compound  space group  theory  cell volume per atom [A^3/atom]
LaScNiS3  P21/m  DFT-r2SCAN  19.8